Calculated properties

formula & symmetry & system & functional & remark & ΔEf [eV] \\
\hline
Hf5Zn & P4/mmm & neutral V_Zn, zinc-rich, 24 atoms/cell & r2SCAN & - & 1.74 \\
Au4In3Sn3Sb2 & Cm & neutral Sn_In (site 3 of 3), 36-atom host supercell, chemical potentials taken from the elemental phases & r2SCAN+SOC & doubtful: it includes the strain energy of another functional's geometry & 0.42 \\
ordered In0.5Ga0.5S0.125Se0.875 & P1 & neutral V_Ga (site 1 of 4), 32-atom host supercell, chemical potentials taken from the elemental phases & PET-OMat-S+D3(BJ) (machine-learned potential) & - & 1.99 \\
Sr4Nb3O10 & I4/mmm & neutral V_Sr (12-fold site), 34-atom host supercell, chemical potentials taken from the elemental phases & PBEsol & - & 2.16 \\
ordered In0.75Al0.25N & Pm & neutral V_In (site 6 of 6), 32-atom host supercell, chemical potentials taken from the elemental phases & r2SCAN+D3(BJ) & - & 6.38 \\
V2CGe & R3m & neutral V vacancy (site 1 of 2), 28-atom cell, from the pure elements & WC & doubtful: it includes the strain energy of another functional's geometry & 2.97 \\
Ba2RhNi & R3m & neutral V_Ni, 28-atom host supercell, chemical potentials taken from the elemental phases & SevenNet-l3i5 (machine-learned potential) & - & 0.03 \\
TaIrCoAl & P4mm & neutral Co-on-Ta antisite, 32-atom cell, from the pure elements & HSE06 & doubtful: it includes the strain energy of another functional's geometry & 1.43 \\
In7P4Sb3 & P1 & neutral In_P (site 3 of 4), 28-atom host supercell, chemical potentials taken from the elemental phases & PET-MAD-S 1.6 (machine-learned potential) & - & 2.04 \\
Fe4CoAl & P4/mmm & neutral Al_Fe (14-fold site), 24-atom host supercell, chemical potentials taken from the elemental phases & r2SCAN & - & -0.10 \\
Sc3Ru2Ir & P4/mmm & neutral Ru-on-Sc antisite (next to 4 Ir and 4 Ru), 24-atom cell, from the pure elements & PBEsol & doubtful & 2.21 \\
Tl2MnSnTe4 & I-42m & neutral Sn vacancy, 32-atom cell, from the pure elements & r2SCAN & not the ground state & 3.02 \\
Ca5Si2Bi & Fmmm & neutral V_Si, 32-atom host supercell, chemical potentials taken from the elemental phases & PBEsol & - & 2.30 \\
Mg2ScPd3 & P4/mmm & neutral Pd-on-Mg antisite, 24-atom cell, from the pure elements & PBEsol & - & 0.58 \\
Pd15AuSn4 & P4/mmm & neutral Pd_Sn (site 2 of 2), 40-atom host supercell, chemical potentials taken from the elemental phases & r2SCAN & - & 1.94 \\
ordered YHf0.5Zr0.5N2 & P2/m & neutral V_Hf, 64-atom host supercell, chemical potentials taken from the elemental phases & SevenNet-l3i5 (machine-learned potential) & - & 3.66 \\